Calculated properties

Formula & Symmetry & System & Functional & Result \\
\hline
Te$_4$Zr & P4/mcc & - & r2SCAN meta-GGA & elastic shear modulus 23 GPa; E-modulus 54 GPa \\
Na$_4$O$_4$Sn & P$\bar{1}$ & - & r2SCAN meta-GGA & ΔE$_f$ -1.7 eV atom⁻¹ \\
Ru5Ir & P-62m & - & r²SCAN+rVV10 & theoretical density 14.31 g/cm3; signed distance to the hull of all other phases (positive above) 0 meV per atom; crystal binding energy relative to isolated atoms 6.88 eV atom⁻¹; Fermi-level density of states 0.71 per eV per atom \\
Hf4Zr3N8 & C2/m & - & r2SCAN meta-GGA & Fermi-surface variation of the superconducting energy gap Δ calculated with r2SCAN 78 %; intrinsic coherence length ξ$_0$ from r²SCAN 256 nm; London magnetic penetration depth of the defect-free crystal from r2SCAN 41 nm; r2SCAN product λ⟨ω²⟩ of EPC constant and mean square phonon frequency 997 meV²; logarithmic average phonon frequency ω$_{log}$ in r2SCAN 31.6 meV \\
NaDyO2 & C2/c & - & r2SCAN meta-GGA & mean atomic volume 14 Å³/atom \\
Zr4GeN2 & Cmcm & - & r2SCAN meta-GGA & r2SCAN square-wire resistivity ρ (w = 8 nm, T = 300 K, any SOC correction included) 49.2 uOhm cm; Drude relaxation time at 300 K (r2SCAN, with any spin-orbit correction) 9.3 fs; phonon-limited resistivity at 77 K from the Ziman formula (r2SCAN, including any spin-orbit correction) 6.52 uOhm cm; bare plasma frequency from the r2SCAN functional, after any correction for spin-orbit effects 3.02 eV; temperature coefficient of the phonon-limited resistivity at 300 K (r2SCAN, with any spin-orbit correction) 0.404 % per K; ρ$_{max}$/ρ$_{min}$ over crystal directions 2.54 \\
Fe$_3$Ir$_8$ & C2/m & - & r2SCAN meta-GGA & net spin moment 0.3 μB/atom \\
B$_{12}$KSm(100) & Fm$\bar{3}$m & - & r2SCAN meta-GGA & specific surface energy 2.6 J m⁻² \\
BiHgLi$_2$ & F$\bar{4}$3m & - & r²SCAN+rVV10 & current spin polarization (I$_{maj}$ − I$_{min}$)/(I$_{maj}$ + I$_{min}$) 0.00 %; r.m.s. velocity on the Fermi surface 5.54 10⁵ m/s; minimum plasma frequency over all directions 4.65 eV; electron mean free path–resistivity product λρ_0 13.2 10⁻¹⁶ Ω m²; best-axis resistivity scaling figure of merit ρ$_0$ × λ 13.2 10⁻¹⁶ Ω m²; ρλ figure of merit along the least favorable axis 13.2 10⁻¹⁶ Ω m² \\
Ag$_2$Ga$_2$Se$_3$Te & C2 & - & strained cells' levels (r²SCAN, without spin-orbit coupling) & deformation potential constant for holes 2.6 eV \\
N$_6$WZr$_3$ & Ia$\bar{3}$ & - & r²SCAN+rVV10 & compression modulus 240 GPa \\
LaO$_4$Y & Cm & temperature: 300 & HSE06 hybrid DFT & c-axis κ$_l$ at T = 300 K obtained by solving the BTE at the HSE06 level 6.03 W/(m·K) \\